DFT results

## Pd5Sn in #65, neutral tin antisite on the palladium site (site 1 of 3), Pd-rich limit, 36-atom supercell
MS-PBEl results
remark: doubtful: it includes the strain energy of another functional's geometry
formation energy: 1.60 eV

## In2Al6AsSb7 in P3m1, neutral Sb vacancy (site 5 of 7), 48-atom cell, from the pure elements
LDA results
remark: doubtful: it includes the strain energy of another functional's geometry
formation energy: 3.97 eV

## W2SeTe3 in P-3m1, neutral H interstitial, 48-atom cell, from the pure elements
SevenNet-l3i5 (machine-learned potential) results
remark: doubtful: it includes the strain energy of another functional's geometry
formation energy: 1.16 eV

## Ba2Pt3PdGa4 in C222, neutral Pd-on-Ga antisite (site 1 of 3), 30-atom cell, from the pure elements
PBEsol results
formation energy: 0.71 eV

## PdAu3Cu2In3 in #189, neutral nitrogen in an interstitial position, 27-atom supercell, elemental reference states
PET-MAD-S 1.6 (machine-learned potential) results
formation energy: 2.01 eV

## YSc4InN6 in P3m1, neutral N vacancy (site 1 of 6), 36-atom cell, from the pure elements
r2SCAN results
formation energy: 3.74 eV

## Sc3InO2 in #59, neutral oxygen vacancy, 24-atom supercell, elemental reference states
PBEsol results
formation energy: 6.13 eV

## Pd6Ag2B in Fm-3m, neutral B vacancy, 36-atom cell, from the pure elements
PBEsol results
remark: doubtful
formation energy: 1.53 eV

## CuAlSe2 in P42/m, neutral Al-on-Se antisite, 32-atom cell, from the pure elements
r2SCAN+D3(BJ)-ATM results
formation energy: 3.40 eV

## ScInAl2N4 in #156, neutral nitrogen vacancy (next to 3 Al and 1 In), 32-atom supercell, elemental reference states
PBEsol results
formation energy: 4.22 eV

## HfGe in #225, neutral oxygen in an interstitial position, Ge-rich limit, 32-atom supercell
PBEsol results
formation energy: -1.51 eV

## Cd3ZnTe4 in #6, neutral tellurium vacancy (site 3 of 4), 32-atom supercell, elemental reference states
PBEsol+D3 results
remark: doubtful: it includes the strain energy of another functional's geometry
formation energy: 2.88 eV

## LiSbS2 in #148, neutral copper in an interstitial position, 48-atom supercell, elemental reference states
r2SCAN+D4 results
formation energy: 0.59 eV

## In2Bi2Se5 in P-3m1, neutral Se vacancy (next to 6 In), 36-atom cell, from the pure elements
r2SCAN+D3(BJ) results
remark: doubtful
formation energy: 1.61 eV

## PdAu in #12, neutral gold antisite on the palladium site, Au-rich limit, 36-atom supercell
vdW-DF3-opt1 results
remark: doubtful: it includes the strain energy of another functional's geometry
formation energy: -0.23 eV

## Zr5Sn3S in #193, neutral tin vacancy, 36-atom supercell, elemental reference states
OFR2 results
remark: doubtful: it includes the strain energy of another functional's geometry
formation energy: 3.83 eV

## PtPd3Te8 in #12, neutral platinum antisite on the palladium site (site 1 of 2), 36-atom supercell, elemental reference states
PET-OMAD-S (machine-learned potential) results
formation energy: -0.12 eV

## In2Al3N5 in #160, neutral nitrogen vacancy (site 4 of 5), 40-atom supercell, elemental reference states
PET-OMat-S (machine-learned potential) results
formation energy: 3.29 eV

## B6P5As in Cm, neutral As interstitial, 24-atom cell, from the pure elements
mBEEF results
remark: doubtful: it includes the strain energy of another functional's geometry
formation energy: 8.82 eV

## Ca2Pt3PdSi4 in #21, neutral silicon self-interstitial, 30-atom supercell, elemental reference states
HSE06 results
remark: doubtful: it includes the strain energy of another functional's geometry
formation energy: 1.92 eV

## In5NP2As2 in #8, neutral arsenic antisite on the phosphorus site (site 2 of 2), 30-atom supercell, elemental reference states
r2SCAN+D3(BJ)-ATM results
remark: doubtful: it includes the strain energy of another functional's geometry
formation energy: 0.00 eV

## Sc6Au5Ga in #12, neutral gold vacancy (8-fold site), 36-atom supercell, elemental reference states
PET-OMat-S (machine-learned potential) results
formation energy: 2.04 eV

## Y8As3PS3 in #166, neutral phosphorus antisite on the sulfur site, 30-atom supercell, elemental reference states
PET-OMat-S (machine-learned potential) results
formation energy: 0.72 eV

## Na2LiRhCl6 in R3, neutral Rh-on-Na antisite (site 2 of 2), 30-atom cell, from the pure elements
PET-OMat-S (machine-learned potential) results
formation energy: 4.13 eV

## Ga3Al3As2Sb4 in #6, neutral gallium antisite on the antimony site (site 3 of 4), 24-atom supercell, elemental reference states
r2SCAN results
formation energy: 1.86 eV

## Zr2MoN3 in C2/m, neutral Mo vacancy, 36-atom cell, from the pure elements
r2SCAN results
formation energy: 0.99 eV

## Al4PAs3 in Pm, neutral Al vacancy (site 3 of 4), 32-atom cell, from the pure elements
rVV10 results
remark: doubtful: it includes the strain energy of another functional's geometry
formation energy: 4.07 eV

## Ta4VGe3 in C2/c, neutral Ge vacancy (next to 2 Ge and 8 Ta), 32-atom cell, from the pure elements
HSE06 results
remark: doubtful: it includes the strain energy of another functional's geometry
formation energy: 1.75 eV

## Ba3FeBi2O9 in #164, neutral oxygen vacancy (next to 2 Bi), 30-atom supercell, elemental reference states
MS0 results
remark: doubtful: it includes the strain energy of another functional's geometry
formation energy: 1.75 eV

## In5GaP5As in #25, neutral phosphorus self-interstitial, 24-atom supercell, elemental reference states
PBEsol results
remark: doubtful
formation energy: 2.48 eV

## Sc4PAsBi2 in #10, neutral scandium vacancy (next to 1 As, 3 Bi and 2 P), 32-atom supercell, elemental reference states
revTPSS results
remark: doubtful: it includes the strain energy of another functional's geometry
formation energy: 3.36 eV

## Ca3Ru4Ga4 in #217, neutral calcium vacancy, 33-atom supercell, elemental reference states
SevenNet-l3i5 (machine-learned potential) results
formation energy: 2.28 eV